{"compound": "α-cristobalite SiO2(101) surface with 4.9 single silanol groups/nm²", "system": "reaction O-SiHMe2* + NH3 → O-SiMe2(NH2)* + H2 (co-reactant's ligand exchange; following O-H* + SiH2Me2 → O-SiHMe2* + H2; the grafted Si is bonded to one O of the surface), slab area 1.63 nm² per cell", "method": "transition-state theory on rev-vdW-DF2//r2SCAN+rVV10", "remark": "r2SCAN+rVV10 missed its lab check on barriers", "lg(k/s⁻¹) for passage over the barrier from the adsorbed state at 300 °C": -0.8, "lg(k/s⁻¹) for passage over the barrier from the adsorbed state at 400 °C": 0.9}